orthorhombic NH₄CuPO₄·H₂O (Pmn2₁, #31) | r²SCAN+rVV10 | electron effective mass m* (in-plane) 3.1 m_e | electron DOS mass mde 6.1 m_e | Nc at room temperature 3.8e+20 cm⁻³ | energy difference from the first conduction band to the next with the same spin 0.00 eV | energy distance to the bottom of the conduction band of opposite spin 3.05 eV | effective hole mass 2.0 m_e
triclinic C₁₀H₁₈Cu₂N₄O₁₀ (P1̄, #2) | r²SCAN+rVV10 | electron effective mass m* (in-plane) 16 m_e | electron DOS mass mde 10 m_e | Nc at room temperature 8.4e+20 cm⁻³ | energy difference from the first conduction band to the next with the same spin 0.00 eV | energy distance to the bottom of the conduction band of opposite spin 0.80 eV | effective hole mass 9.4 m_e
monoclinic Cl₅PuSn (P2₁/m, #11) | r²SCAN+rVV10 | electron effective mass m* (in-plane) 8.8 m_e | electron DOS mass mde 9.2 m_e | Nc at room temperature 7e+20 cm⁻³ | energy difference from the first conduction band to the next with the same spin 0.00 eV | energy distance to the bottom of the conduction band of opposite spin 1.24 eV | effective hole mass 40 m_e
monoclinic B₁₂H₁₂Mn (C2/m, #12) | r²SCAN+rVV10 | electron effective mass m* (in-plane) 4.0 m_e | electron DOS mass mde 3.2 m_e | Nc at room temperature 1.5e+20 cm⁻³ | energy difference from the first conduction band to the next with the same spin 0.00 eV | effective hole mass 8.6 m_e | in-plane hole effective mass m*h,∥ 5.9 m_e
triclinic C₁₀H₁₈O₁₀Sr (P1̄, #2) | r²SCAN+rVV10 | electron effective mass m* (in-plane) 11 m_e | electron DOS mass mde 10 m_e | Nc at room temperature 7.9e+20 cm⁻³ | gap to the next-higher conduction band 0.00 eV | effective hole mass 8.1 m_e | in-plane hole effective mass m*h,∥ 5.4 m_e
orthorhombic C₁₂H₁₂CoN₁₀O₂ (Aea2, #41) | r²SCAN+rVV10 | electron effective mass m* (in-plane) 6.0 m_e | electron DOS mass mde 5.9 m_e | Nc at room temperature 3.6e+20 cm⁻³ | energy difference from the first conduction band to the next with the same spin 0.00 eV | energy distance to the bottom of the conduction band of opposite spin 0.67 eV | effective hole mass 27 m_e
monoclinic AgCl₈Mg₃ (C2/m, #12) | r²SCAN+rVV10 | electron effective mass m* (in-plane) 12 m_e | electron DOS mass mde 13 m_e | Nc at room temperature 1.2e+21 cm⁻³ | energy difference from the first conduction band to the next with the same spin 4.54 eV | effective hole mass 2.1 m_e | in-plane hole effective mass m*h,∥ 1.8 m_e
triclinic BaF₁₂Rh₂ (P1̄, #2) | r²SCAN+rVV10 | electron effective mass m* (in-plane) 14 m_e | electron DOS mass mde 15 m_e | Nc at room temperature 1.5e+21 cm⁻³ | energy difference from the first conduction band to the next with the same spin 0.01 eV | effective hole mass 28 m_e | in-plane hole effective mass m*h,∥ 18 m_e
triclinic C₄H₁₀DyN₃O₁₂ (P1̄, #2) | r²SCAN+rVV10 | electron effective mass m* (in-plane) 40 m_e | electron DOS mass mde 15 m_e | Nc at room temperature 1.4e+21 cm⁻³ | gap to the next-higher conduction band 0.01 eV | density of states effective mass of holes 25 m_e | valence band effective density of states Nv at room temperature 3.1e+21 cm⁻³
monoclinic AsMgRbS₃ (P2₁/m, #11) | r²SCAN+rVV10 | electron effective mass m* (in-plane) 0.32 m_e | electron DOS mass mde 1.5 m_e | Nc at room temperature 4.6e+19 cm⁻³ | gap to the next-higher conduction band 0.90 eV | effective hole mass 1.2 m_e | in-plane hole effective mass m*h,∥ 0.86 m_e
monoclinic C₁₄H₁₄N₈NiO₂ (P2₁/c, #14) | r²SCAN+rVV10 | electron effective mass m* (in-plane) 9.9 m_e | electron DOS mass mde 6.5 m_e | Nc at room temperature 4.2e+20 cm⁻³ | energy difference from the first conduction band to the next with the same spin 0.00 eV | energy distance to the bottom of the conduction band of opposite spin 0.02 eV | effective hole mass 3.3 m_e
C6H12CaMnO12 (C2/c) | r²SCAN+U+rVV10 | electron effective mass m* (in-plane) 1.9 m_e | electron DOS mass mde 1.3 m_e | Nc at room temperature 3.9e+19 cm⁻³ | energy difference from the first conduction band to the next with the same spin 0.00 eV | energy distance to the bottom of the conduction band of opposite spin 0.03 eV | effective hole mass 22 m_e
monoclinic C₆H₅O₃PSn (Cc, #9) | r²SCAN+rVV10 | electron effective mass m* (in-plane) 1.9 m_e | electron DOS mass mde 4.2 m_e | Nc at room temperature 2.2e+20 cm⁻³ | gap to the next-higher conduction band 0.00 eV | effective hole mass 7.5 m_e | in-plane hole effective mass m*h,∥ 5.0 m_e
ScInS3 (P21/m) | r²SCAN+rVV10 | electron effective mass m* (in-plane) 0.79 m_e | electron DOS mass mde 1.9 m_e | Nc at room temperature 6.7e+19 cm⁻³ | gap to the next-higher conduction band 0.00 eV | effective hole mass 0.84 m_e | in-plane hole effective mass m*h,∥ 2.2 m_e
triclinic CrF₆Sn₂ (P1̄, #2) | r²SCAN+U+rVV10 | electron effective mass m* (in-plane) 0.81 m_e | electron DOS mass mde 1.2 m_e | Nc at room temperature 3.2e+19 cm⁻³ | energy difference from the first conduction band to the next with the same spin 0.34 eV | effective hole mass 27 m_e | in-plane hole effective mass m*h,∥ 20 m_e
monoclinic GeSb (C2/m, #12) | r²SCAN+rVV10 | electron effective mass m* (in-plane) 0.33 m_e | electron DOS mass mde 0.64 m_e | Nc at room temperature 1.3e+19 cm⁻³ | gap to the next-higher conduction band 0.19 eV | effective hole mass 0.23 m_e | in-plane hole effective mass m*h,∥ 0.20 m_e
triclinic Na₃BiO(OH)₄·2H₂O (P1̄, #2) | r²SCAN+rVV10 | electron effective mass m* (in-plane) 1.7 m_e | electron DOS mass mde 2.9 m_e | Nc at room temperature 1.2e+20 cm⁻³ | gap to the next-higher conduction band 0.27 eV | effective hole mass 11 m_e | in-plane hole effective mass m*h,∥ 8.2 m_e
monoclinic BrCdIO₂Sn₂ (Cm, #8) | r²SCAN+rVV10 | electron effective mass m* (in-plane) 0.30 m_e | electron DOS mass mde 0.56 m_e | Nc at room temperature 1e+19 cm⁻³ | gap to the next-higher conduction band 0.62 eV | effective hole mass 0.87 m_e | in-plane hole effective mass m*h,∥ 0.63 m_e
C5H3ClCuNS (P21/c) | r²SCAN+rVV10 | electron effective mass m* (in-plane) 4.2 m_e | electron DOS mass mde 7.9 m_e | Nc at room temperature 5.6e+20 cm⁻³ | gap to the next-higher conduction band 0.00 eV | effective hole mass 6.1 m_e | in-plane hole effective mass m*h,∥ 4.1 m_e
Ca2Bi10O17 (P1) | r²SCAN+rVV10 | electron effective mass m* (in-plane) 1.2 m_e | electron DOS mass mde 2.9 m_e | Nc at room temperature 1.2e+20 cm⁻³ | gap to the next-higher conduction band 0.27 eV | effective hole mass 9.5 m_e | in-plane hole effective mass m*h,∥ 7.6 m_e
VTe3 (P21/c) | r²SCAN+rVV10 | electron effective mass m* (in-plane) 3.2 m_e | electron DOS mass mde 6.7 m_e | Nc at room temperature 4.3e+20 cm⁻³ | energy difference from the first conduction band to the next with the same spin 0.00 eV | effective hole mass 7.6 m_e | in-plane hole effective mass m*h,∥ 6.1 m_e
monoclinic FHgO₄Tc (C2/m, #12) | r²SCAN+rVV10 | electron effective mass m* (in-plane) 1.5 m_e | electron DOS mass mde 2.3 m_e | Nc at room temperature 8.6e+19 cm⁻³ | gap to the next-higher conduction band 0.15 eV | effective hole mass 2.7 m_e | in-plane hole effective mass m*h,∥ 2.8 m_e
Sc2OCl3 (C2/m) | r²SCAN+rVV10 | electron effective mass m* (in-plane) 10 m_e | electron DOS mass mde 14 m_e | Nc at room temperature 1.3e+21 cm⁻³ | gap to the next-higher conduction band 0.01 eV | effective hole mass 13 m_e | in-plane hole effective mass m*h,∥ 12 m_e
monoclinic I₄NaNp (C2/m, #12) | r²SCAN+rVV10 | electron effective mass m* (in-plane) 8.5 m_e | electron DOS mass mde 9.3 m_e | Nc at room temperature 7.1e+20 cm⁻³ | energy difference from the first conduction band to the next with the same spin 0.01 eV | energy distance to the bottom of the conduction band of opposite spin 0.71 eV | effective hole mass 2.3 m_e
monoclinic SSe₃Sn₄ (Pm, #6) | r²SCAN+rVV10 | electron effective mass m* (in-plane) 0.19 m_e | electron DOS mass mde 0.46 m_e | Nc at room temperature 7.7e+18 cm⁻³ | gap to the next-higher conduction band 0.64 eV | effective hole mass 0.46 m_e | in-plane hole effective mass m*h,∥ 0.33 m_e
ScRhCl6 (C2) | r²SCAN+rVV10 | electron effective mass m* (in-plane) 5.9 m_e | electron DOS mass mde 9.7 m_e | Nc at room temperature 7.6e+20 cm⁻³ | gap to the next-higher conduction band 0.05 eV | effective hole mass 3.6 m_e | in-plane hole effective mass m*h,∥ 4.8 m_e
o'-P2O5 (Pnma) | r²SCAN+rVV10 | electron effective mass m* (in-plane) 0.49 m_e | electron DOS mass mde 0.57 m_e | Nc at room temperature 1.1e+19 cm⁻³ | gap to the next-higher conduction band 0.54 eV | effective hole mass 3.4 m_e | in-plane hole effective mass m*h,∥ 2.4 m_e
monoclinic BrIRh₂Te₂ (Cm, #8) | r²SCAN+rVV10 | electron effective mass m* (in-plane) 0.37 m_e | electron DOS mass mde 1.2 m_e | Nc at room temperature 3.3e+19 cm⁻³ | gap to the next-higher conduction band 0.32 eV | effective hole mass 0.99 m_e | in-plane hole effective mass m*h,∥ 1.5 m_e
C6H12Cl4Hg2N4 (Fddd) | r²SCAN+rVV10 | electron effective mass m* (in-plane) 0.71 m_e | electron DOS mass mde 0.79 m_e | Nc at room temperature 1.7e+19 cm⁻³ | gap to the next-higher conduction band 0.11 eV | effective hole mass 6.5 m_e | in-plane hole effective mass m*h,∥ 6.4 m_e
monoclinic SSe₂Zr (P2₁/m, #11) | r²SCAN+rVV10 | electron effective mass m* (in-plane) 0.23 m_e | electron DOS mass mde 1.2 m_e | Nc at room temperature 3.1e+19 cm⁻³ | gap to the next-higher conduction band 0.14 eV | effective hole mass 1.4 m_e | in-plane hole effective mass m*h,∥ 0.97 m_e
monoclinic Br₂IInMn (P2₁/m, #11) | r²SCAN+U+rVV10 | electron effective mass m* (in-plane) 0.76 m_e | electron DOS mass mde 2.1 m_e | Nc at room temperature 7.5e+19 cm⁻³ | energy difference from the first conduction band to the next with the same spin 0.00 eV | effective hole mass 1.4 m_e | in-plane hole effective mass m*h,∥ 1.0 m_e
CaSc2I6 (P-1) | r²SCAN+rVV10 | electron effective mass m* (in-plane) 8.8 m_e | electron DOS mass mde 8.3 m_e | Nc at room temperature 6e+20 cm⁻³ | energy difference from the first conduction band to the next with the same spin 0.00 eV | effective hole mass 7.5 m_e | in-plane hole effective mass m*h,∥ 5.0 m_e